First-principles data

Crystal, Space group, Case, Functional, Remark, Result
ZrCoBC, "P4/nmm, no. 129", -, PBEsol, -, density of states N(E) averaged over approximately EF ± 0.2 eV 0.300 states/eV per atom; Voigt–Reuss–Hill shear modulus 134.5 GPa; aggregate Young's modulus Y (VRH) 341.6 GPa; elastic stiffness constant C11 411.3 GPa; elastic stiffness constant C12 171.6 GPa; elastic stiffness constant C13 154.8 GPa
(11-20)-oriented ordered HfSb0.25As0.5P0.25 surface, "P-6m2, no. 187", film thickness 5.6 Å, r²SCAN+rVV10, -, density of states N(E) averaged over approximately EF ± 0.2 eV 0.376 states/eV per atom
(100)-oriented Zr4NiGa surface, "I422, no. 97", film thickness 10.0 Å, r²SCAN, -, density of states N(E) averaged over approximately EF ± 0.2 eV 1.164 states/eV per atom
(100)-oriented CaIrB surface, "C2/m, no. 12", film thickness 7.0 Å, HSE06, -, density of states N(E) averaged over approximately EF ± 0.2 eV 0.489 states/eV per atom
(100)-oriented CoPdNi surface, "C2/m, no. 12", film thickness 5.3 Å, HISS, -, density of states N(E) averaged over approximately EF ± 0.2 eV 0.223 states/eV per atom; spin polarization ratio near the Fermi energy 7.41 %; max. atomic spin moment ms 2.378 Bohr magnetons
MoPt2Cu, "P4/mmm, no. 123", -, SOGGA, -, density of states N(E) averaged over approximately EF ± 0.2 eV 0.553 states/eV per atom; average vF 5.223 10⁵ m/s
(001)-oriented Mg4PdBi surface, "C2/c, no. 15", film thickness 10.5 Å, HSE06, -, density of states N(E) averaged over approximately EF ± 0.2 eV 0.242 states/eV per atom
TiPd3Zn2, "P4/mmm, no. 123", -, HSE06, -, density of states N(E) averaged over approximately EF ± 0.2 eV 0.269 states/eV per atom; spin polarization ratio near the Fermi energy 28.08 %; max. atomic spin moment ms 0.777 Bohr magnetons
(001)-oriented TiTaMo2 surface, "Cmcm, no. 63", film thickness 9.0 Å, HSE12, -, density of states N(E) averaged over approximately EF ± 0.2 eV 0.657 states/eV per atom
(110)-oriented Sc4Rh3Cu surface, "P4/mmm, no. 123", film thickness 11.2 Å, BEEF-vdW, -, density of states N(E) averaged over approximately EF ± 0.2 eV 0.731 states/eV per atom
Sc5Co4Cu, P4/mmm, -, PBEsol, -, density of states N(E) averaged over approximately EF ± 0.2 eV 0.522 states/eV per atom; Voigt–Reuss–Hill shear modulus 54.66 GPa; aggregate Young's modulus Y (VRH) 142.7 GPa; elastic stiffness constant C11 201.7 GPa; elastic stiffness constant C12 86.90 GPa; elastic stiffness constant C13 82.60 GPa
(001)-oriented Zr3Al2O surface, "P4132, no. 213", film thickness 7.3 Å, LDA, -, density of states N(E) averaged over approximately EF ± 0.2 eV 0.728 states/eV per atom
(010)-oriented La3Co2Ge4 surface, "C2/m, no. 12", film thickness 6.2 Å, HSE06, -, density of states N(E) averaged over approximately EF ± 0.2 eV 0.484 states/eV per atom
Ta3B2, -, "(101) surface slab, approximately 9 Å thick, with V on the outermost Ta sites", r²SCAN, -, density of states N(E) averaged over approximately EF ± 0.2 eV 0.504 states/eV per atom
(110)-oriented Ti2Mo2Ru surface, "I4/mmm, no. 139", film thickness 4.4 Å, rMS-RPBEl, -, density of states N(E) averaged over approximately EF ± 0.2 eV 1.166 states/eV per atom
Sc3BiTe2, "Immm, no. 71", -, HSE06, -, density of states N(E) averaged over approximately EF ± 0.2 eV 0.512 states/eV per atom
TaWMoSe6, Cm, "sheet, 2 layers", r²SCAN-L, -, density of states N(E) averaged over approximately EF ± 0.2 eV 0.423 states/eV per atom
HfPtCuIn, "F-43m, no. 216", -, r²SCAN+SOC, -, density of states N(E) averaged over approximately EF ± 0.2 eV 0.345 states/eV per atom; average vF 4.578 10⁵ m/s
(110)-oriented VNi2Zn surface, "P4/mmm, no. 123", film thickness 5.4 Å, LDA, -, density of states N(E) averaged over approximately EF ± 0.2 eV 0.828 states/eV per atom
Ba2LaAg6, -, "(10-10) surface slab, approximately 7 Å in thickness, {11-20}-oriented with respect to the parent hexagonal axes", r²SCAN, doubtful, density of states N(E) averaged over approximately EF ± 0.2 eV 0.677 states/eV per atom
PtInF6, C2/m, "sheet, 2 layers", r²SCAN+rVV10, "doubtful: the average over energy may be far from the value at the Fermi level itself, and can even change the other way", density of states N(E) averaged over approximately EF ± 0.2 eV 0.632 states/eV per atom
(10-11)-oriented CoCu surface, "R-3m, no. 166", film thickness 6.4 Å, PBEsol, -, density of states N(E) averaged over approximately EF ± 0.2 eV 0.836 states/eV per atom; spin polarization ratio near the Fermi energy -59.12 %; max. atomic spin moment ms 1.689 Bohr magnetons
MnCu4S5, "I-4, no. 82", -, vdW-DF2, -, density of states N(E) averaged over approximately EF ± 0.2 eV 0.460 states/eV per atom; spin polarization ratio near the Fermi energy 34.33 %; max. atomic spin moment ms 1.773 Bohr magnetons
(001)-oriented Ni5Ga6 surface, "Immm, no. 71", film thickness 17.8 Å, PBEsol, -, density of states N(E) averaged over approximately EF ± 0.2 eV 0.438 states/eV per atom